Simulation summary

DFT (PBE) gives copper indium scandium oxide (Cu2InScO4) in P-3m1 (remark: doubtful) a directionally averaged hole effective mass (harmonic mean) of 2.527 m_e.
DFT (r2SCAN) gives Pb2ZrHfO6 in R3m a directionally averaged hole effective mass (harmonic mean) of 0.850 m_e.
DFT (r2SCAN) predicts that TaVO5 in Pm has a directionally averaged hole effective mass (harmonic mean) of 1.923 m_e.
DFT-LDA gives TiSiO4 in F-43m (remark: doubtful) a directionally averaged hole effective mass (harmonic mean) of 1.551 m_e.
RPBE+U gives TiSi2O6 in C222 (-2.25% biaxial strain in the (100) plane, other dimensions held) a directionally averaged hole effective mass (harmonic mean) of 2.117 m_e.
DFT-LDA predicts that VAsO5 in P-1 (+3% biaxial strain in the (001) plane, other dimensions held) (remark: doubtful) has a directionally averaged hole effective mass (harmonic mean) of 7.518 m_e.
DFT (PBE) gives In2GaAlN4 in Cm a directionally averaged hole effective mass (harmonic mean) of 0.290 m_e.
DFT (PBE) predicts that Sn3Si5 in P-43m has a directionally averaged hole effective mass (harmonic mean) of 0.131 m_e, an isotropic shear modulus μ (Hill approximation) of 41.55 GPa, a polycrystalline Young's modulus (Hill) of 102.0 GPa, a c11 of 103.1 GPa and a c12 of 41.78 GPa.
PBE+D3(BJ) predicts that HfSnSe4 in P-3m1 (+0.8% biaxial strain in the (0001) plane) (remark: doubtful: the gap is so narrow that the bands may be inverted) has a directionally averaged hole effective mass (harmonic mean) of 0.471 m_e.
GLLB-SC predicts that SnGeO2 in Cmc21 has a directionally averaged hole effective mass (harmonic mean) of 0.997 m_e.
rev-vdW-DF2 predicts that Pb2OF2 in C2/m (remark: doubtful) has a directionally averaged hole effective mass (harmonic mean) of 1.337 m_e.
mBJ predicts that KMgNiO6I in P312 (+3.6% biaxial strain in the (0001) plane, other dimensions held) (remark: doubtful) has a directionally averaged hole effective mass (harmonic mean) of 5.210 m_e.